Simulation summary

Sc2InIrO8 (Cmmm) | hybrid DFT (HSE06) | largest sphere-integrated Ir moment magnitude: 0.81 μB | largest sphere-integrated O moment magnitude: 0.23 μB
MnN2F4 (C2/m) | hybrid DFT (HSE06) | largest sphere-integrated Mn moment magnitude: 2.41 μB
tetragonal C8H9BCuF6N4 (P4/nbm) | hybrid DFT (HSE06) | largest sphere-integrated Cu moment magnitude: 0.73 μB
trigonal Cs3PbMn2Br9 (P-3m1) | hybrid DFT (HSE06) | largest sphere-integrated Mn moment magnitude: 4.53 μB
monoclinic MnAl2I6Cl2 (C2/m) | hybrid DFT (HSE06) | largest sphere-integrated Mn moment magnitude: 4.54 μB
PbBi2Fe2TiO9 (Cmm2) | hybrid DFT (HSE06) | largest sphere-integrated Fe moment magnitude: 3.81 μB | largest sphere-integrated O moment magnitude: 0.23 μB
monoclinic Ba5Cr3O13 (P21) | hybrid DFT (HSE06) | largest sphere-integrated Cr moment magnitude: 0.77 μB
tetragonal Cs2TlMn2Cl7 (I4/mmm) | hybrid DFT (HSE06) | largest sphere-integrated Mn moment magnitude: 4.46 μB
Sr2MnO3Br (P4/nmm) | hybrid DFT (HSE06) | largest sphere-integrated Mn moment magnitude: 3.27 μB | largest sphere-integrated O moment magnitude: 0.15 μB
Li3Fe2HP4O14 (P-1) | hybrid DFT (HSE06) | largest sphere-integrated Fe moment magnitude: 3.42 μB
orthorhombic La2FeSbO7 (Imma) | hybrid DFT (HSE06) | largest sphere-integrated Fe moment magnitude: 4.09 μB
orthorhombic NaV3(PO4)3 (Ima2) | hybrid DFT (HSE06) | largest sphere-integrated V moment magnitude: 1.86 μB
monoclinic RbTlFeBr4 (P21) | hybrid DFT (HSE06) | largest sphere-integrated Fe moment magnitude: 3.52 μB
monoclinic HfV2O6 (Cm) | hybrid DFT (HSE06) | largest sphere-integrated V moment magnitude: 0.76 μB
orthorhombic Ba2FeScO5 (Cmc21) | hybrid DFT (HSE06) | largest sphere-integrated Fe moment magnitude: 3.70 μB | largest sphere-integrated O moment magnitude: 0.23 μB
Ca2MnGeO6 (P21/c) | hybrid DFT (HSE06) | largest sphere-integrated Mn moment magnitude: 2.62 μB
triclinic Y2V2O7 (P-1) | hybrid DFT (HSE06) | largest sphere-integrated V moment magnitude: 1.35 μB
monoclinic NiIr3O6 (P2/m) | hybrid DFT (HSE06) | largest sphere-integrated Ni moment magnitude: 1.70 μB | largest sphere-integrated Ir moment magnitude: 0.35 μB
cubic LaCo3Cr4O12 (Im-3) | hybrid DFT (HSE06) | largest sphere-integrated Cr moment magnitude: 2.39 μB | largest sphere-integrated Co moment magnitude: 1.82 μB
monoclinic BiGaTi2S6 (P21/m) | hybrid DFT (HSE06) | largest sphere-integrated Ti moment magnitude: 0.80 μB
monoclinic CrO(AsO4) (P21/c) | hybrid DFT (HSE06) | largest sphere-integrated Cr moment magnitude: 0.93 μB | largest sphere-integrated O moment magnitude: 0.28 μB
O3-potassium chromite | hybrid DFT (HSE06) | largest sphere-integrated Cr moment magnitude: 2.51 μB
trigonal NiMn(OH)2Cl2 (P3m1) | hybrid DFT (HSE06) | largest sphere-integrated Mn moment magnitude: 4.21 μB | largest sphere-integrated Ni moment magnitude: 1.71 μB | largest sphere-integrated Cl moment magnitude: 0.11 μB
monoclinic RbMn3AlO8 (Cm) | hybrid DFT (HSE06) | largest sphere-integrated Mn moment magnitude: 2.63 μB